compound  space group  theory  Hill shear modulus [GPa]  Young's modulus (Voigt–Reuss–Hill average) [GPa]  maximum zone-centre phonon frequency ω_max of the modelled cell [cm^-1]  mixing enthalpy with respect to P4/mmm VZn2Ga and P4/mmm VZn2Al [meV per atom]  VRH Poisson's ratio  speed of sound (longitudinal, polycrystalline) [km/s]
monoclinic V3Zn6Al2Ga  C2/m  PET-OMat-S (machine-learned potential)  70.81  176.6  321.4  0.978  0.247  5.681